formula & symmetry & case & method & remark & result & lab value \\
\hline
GeSi13 & R3 & - & DFT (PBEsol) & - & ε(0) 13.6 & - \\
alpha-Si3N4 & P31c & +2.4% biaxial strain in the (0001) plane & DFT-LDA & - & lattice strain Δd/d_0 of the (0001) planes -1.294 % & - \\
Ce3HfO8 & C2/m & - & r2SCAN meta-GGA & - & ΔE_f -3.68 eV/atom & - \\
SnGeSe4 & P-3m1 & -1.2% uniaxial strain along [0001] & rev-vdW-DF2 & - & electronic DOS in a window of about ±0.2 eV centered on the Fermi energy 0.245 states/eV per atom; strain energy 0.271 meV/atom; longitudinal stress in uniaxial tension (+) or compression (−) -0.259 GPa & - \\
CaCu5-type LaNi5 & P6/mmm & +1.6% biaxial strain in the (0001) plane & DFT (PBEsol) & - & lattice strain Δd/d_0 of the (0001) planes -1.194 % & - \\
Sn3SiGe4 & P-43m & - & r2SCAN meta-GGA & - & bulk modulus 60 GPa & - \\
CdSnO2 & P4mm & at 3 GPa & r2SCAN+D3(BJ) & - & lowest zone-center optical phonon frequency (negative if imaginary) 115.5 cm-1 & - \\
InCo & Pm-3m & - & SCAN & - & net spin moment 0.42 Bohr magnetons per atom & - \\
MgCd3S4 & Amm2 & - & DFT (PBEsol) & - & calculated lowest direct band-gap energy E_dir 1.306 eV & - \\
FeZnAsCl & Cm & +1.2% biaxial strain in the (001) plane & DFT-LDA & - & highest spin magnetic moment among all atomic sites 3.196 Bohr magnetons & - \\
LiAg2Pb & Fm-3m & on the lattice of LiAg2Sn & DFT (PBE) & - & lowest zone-center optical phonon frequency (negative if imaginary) 91.76 cm-1 & - \\
SiGe5N8 & Pm & +1.5% uniaxial strain along [001], other dimensions held & r2SCAN meta-GGA & doubtful & m_h* (harmonic average over directions) 4.703 m₀ & - \\
CaCu5-type YCo5 & - & -1.5% biaxial strain in the (10-10) plane, other dimensions held & DFT (PBE) & - & electronic DOS in a window of about ±0.2 eV centered on the Fermi energy 1.565 states/eV per atom; spin polarization near the Fermi level -78.21 %; highest spin magnetic moment among all atomic sites 1.495 Bohr magnetons; strain energy 7.256 meV/atom; mean in-plane normal stress in the tension-positive convention -5.656 GPa & unstrained YCo5 (CaCu5 type, P6/mmm): ordered moment = 1.77 μB (for Co, 2c site, neutron diffraction) \\
HfO2 & C2/m & -1.6% biaxial strain in the (100) plane & GLLB-SC & doubtful & m_h* (harmonic average over directions) 4.296 m₀ & - \\
InTe & P-6m2 & -1.5% biaxial strain in the (0001) plane & r2SCAN meta-GGA & - & m_h* (harmonic average over directions) 0.198 m₀ & unstrained InTe (tetragonal, I4/mcm): hole mass = 0.26 m_e \\
CdZnGa4O8 & C2/m & +1% biaxial strain in the (001) plane, other dimensions held & DFT (PBE) & - & strain energy 2.391 meV/atom; mean in-plane normal stress in the tension-positive convention 3.669 GPa & - \\
In3GaSe4 & Pm & -2.4% uniaxial strain along [100] & r2SCAN+D4 & - & conduction-band effective mass 0.12 m₀ & - \\
In2BSbAs2 & Imm2 & - & PET-OMat-S (machine-learned potential) & without LO-TO splitting & maximum zone-center phonon frequency (no LO-TO splitting) 563 cm-1 & - \\
Pb3SSe2 & C2/m & - & r2SCAN+rVV10 & - & ΔE_f -0.69 eV/atom & - \\
VMoN2 & P-6m2 & +0.5% uniaxial strain along [11-20] & DFT (PBE) & - & volume 9.5 A^3/atom & - \\
SrGeCl4 & P4/nmm & - & optB88-vdW & - & conduction-band effective mass 0.60 m₀ & - \\
Lu2FeIn3 & P63/mmc & - & DFT (PBE) & - & volume 23.2 A^3/atom & - \\
SrFeNO2 & P4/mmm & - & PET-OMat-S (machine-learned potential) & - & volume 12.3 A^3/atom & - \\
Ni2In-type Fe2Ge & - & - & AM05 & doubtful: it includes the strain energy of another functional's geometry & ΔE_f -0.12 eV/atom & - \\
Ta2Nb2CN3 & I4/mmm & at 5 GPa & DFT (PBEsol) & - & volume 10.5 A^3/atom & - \\
NiBi2SnO6 & R3 & - & DFT (PBE) & - & highest spin magnetic moment among all atomic sites 1.555 Bohr magnetons & - \\
TiSi3O8 & C2/m & +2.25% biaxial strain in the (010) plane & DFT-LDA & - & calculated lowest direct band-gap energy E_dir 1.718 eV & - \\
C & Fd-3m & -1.5% biaxial strain in the (001) plane & CHGNet 0.3.0+D3(BJ) (machine-learned potential) & - & strain energy 5.177 meV/atom; mean in-plane normal stress in the tension-positive convention -10.11 GPa & - \\
SbAl3PAs3 & Pm & - & DFT (PBEsol) & doubtful & arithmetic mean of the Voigt and Reuss shear moduli 23.95 GPa; Young's modulus (Voigt–Reuss–Hill average) 62.32 GPa; Poisson's ratio ν_H in the Hill approximation 0.301; v_L (polycrystal) 4.536 km/s; transverse sound velocity v_t of the polycrystalline aggregate 2.421 km/s; Debye temperature from elastic constants 282.0 K & - \\
V2S5 & I4/mmm & at 1.5 GPa & r2SCAN meta-GGA & - & electronic DOS in a window of about ±0.2 eV centered on the Fermi energy 0.609 states/eV per atom & - \\
MgZnO2 & P3m1 & +2% biaxial strain in the (10-10) plane & DFT (PBE) & without LO-TO splitting & maximum zone-center phonon frequency (no LO-TO splitting) 504 cm-1 & - \\
LiCdGa2 & P2/m & - & r2SCAN meta-GGA & - & electronic DOS in a window of about ±0.4 eV centered on the Fermi energy 0.307 states/eV per atom & - \\